Q: What does hybrid DFT (HSE06) give for a (01-18) slab of lead sesquioxide [R-3, rhombohedral] (Pb termination above half a plane of O, half a plane of O, Pb, half a plane of O, Pb, half a plane of O, Pb, 2 O and Pb, from the bulk band edges)?
A: The electron affinity is 3.50 eV.

Task: estimate the hybrid DFT (HSE06) result for the (001) surface of Ta2Co2AlSb [I-42d] (ending in half a plane of Co over Ta2AlSb, from the bulk band edges).
Answer: electron affinity 3.00 eV

Task: estimate the hybrid DFT (HSE06) result for a (001) slab of Ba2NiF6 [I4/mmm, tetragonal] (half a plane of Ba termination above 2 F, from the bulk band edges).
Answer: electron affinity -1.74 eV

Task: estimate the DFT (r2SCAN) result for the (10-11) surface of SrAgP [P63/mmc] (ending in half a plane of Sr over Ag, from the bulk band edges).
Answer: electron affinity 1.70 eV

Task: estimate the hybrid DFT (HSE06) result for a (110) slab of BeCdSi2P4 [I-4, tetragonal] (CdSiP2 termination above P, from the bulk band edges).
Answer: electron affinity 3.67 eV

Task: estimate the hybrid DFT (HSE06) result for a (010) slab of Zr2Sb2S7 [Imm2, orthorhombic] (S termination above Sb and 2 S, from the bulk band edges).
Answer: electron affinity 4.83 eV

Q: What does hybrid DFT (HSE06) give for the (001) surface of ZnMnSiO4 [Cmcm] (ending in half a plane of Mn over O, from the bulk band edges)?
A: The electron affinity is 2.86 eV.

Q: What does DFT (r2SCAN) give for a (21-31) slab of Y6ZrO12 [R-3, rhombohedral] (2 O (out of 3 O) termination above O, 2 O, Y, Y, Y2Zr, Y, Y, 2 O, O, 3 O and 3 O, from the bulk band edges)?
A: The electron affinity is 5.26 eV.

Task: estimate the hybrid DFT (HSE06) result for a (11-20) slab of wurtsalt ZnZrN2 [P3m1, trigonal] (ZnZrN2 termination above ZnZrN2, from the bulk band edges).
Answer: electron affinity 1.40 eV

Task: estimate the hybrid DFT (HSE06) result for a (001) slab of Ga4GeSb2Te [I-42m, tetragonal] (half a plane of Sb termination above 2 Ga, from the bulk band edges).
Answer: electron affinity 4.06 eV

Task: estimate the hybrid DFT (HSE06) result for a (110) slab of Mg3Nb2O8 [Cmce, orthorhombic] (O termination above half a plane of O and MgNbO, from the bulk band edges).
Answer: electron affinity 3.09 eV

Task: estimate the r2SCAN+rVV10 result for a (100) slab of ordered Hg0.5Cd0.5Te [P-4m2, tetragonal] (HgTe termination above CdTe, from the bulk band edges).
Answer: electron affinity 5.02 eV

Q: What does r2SCAN+rVV10 give for a (110) slab of ordered Mg0.75Zn0.25Se [P-43m, cubic] (Mg2Se2 termination above MgZnSe2, from the bulk band edges)?
A: The electron affinity is 3.52 eV.

Task: estimate the hybrid DFT (HSE06) result for a (111) slab of K2NaMnO4 [Fddd, orthorhombic] (O termination above K and MnO, from the bulk band edges).
Answer: electron affinity 1.99 eV

Q: What does DFT (r2SCAN) give for a (01-11) slab of hexagonal perovskite Ba5Nb4O15 (BaO termination above Ba, from the bulk band edges)?
A: The electron affinity is 1.13 eV.

Q: What does r2SCAN+U give for a (011) slab of Ag2NiGaF7 [Imma, orthorhombic] (2 F (out of 3 F) termination above F, from the bulk band edges)?
A: The electron affinity is 5.20 eV.

Q: What does r2SCAN+U give for a (11-20) slab of HfV2MoO6 [R3, rhombohedral] (O termination above 2 O, from the bulk band edges)?
A: The electron affinity is 3.72 eV.

Task: estimate the DFT (r2SCAN) result for the (010) surface of BaRuO4F [P-1] (ending in O over O, from the bulk band edges).
Answer: electron affinity 5.82 eV

Q: What does DFT (r2SCAN) give for a (100) slab of Li3Ba2TaN4 [C2/c, monoclinic] (Li termination above Ba, from the bulk band edges)?
A: The electron affinity is -0.11 eV.

Task: estimate the hybrid DFT (HSE06) result for a (110) slab of B1 cesium hydride (half a plane of CsH termination above CsH, from the bulk band edges).
Answer: electron affinity 0.60 eV

Q: What does hybrid DFT (HSE06) give for the (10-1) surface of Ca2ScSbO6 [P21/c] (ending in O over O and O, from the bulk band edges)?
A: The electron affinity is 1.65 eV.

Q: What does DFT (r2SCAN) give for a (130) slab of SrCuScTe2S [Cmcm, orthorhombic] (Cu termination above SrS, from the bulk band edges)?
A: The electron affinity is 3.71 eV.

Task: estimate the r2SCAN+U result for a (111) slab of Y2TiVO6 [P2_1/c, monoclinic] (3 O termination above O, from the bulk band edges).
Answer: electron affinity 2.98 eV

Task: estimate the hybrid DFT (HSE06) result for a (011) slab of Ba2FeSbS5 [Pnma, orthorhombic] (BaS termination above SbS2, from the bulk band edges).
Answer: electron affinity 2.75 eV